We ran r2SCAN on orthorhombic As6CoFe5Li6 in C222, No. 21 and found that its calculated VBM–CBM gap is 0.00 eV.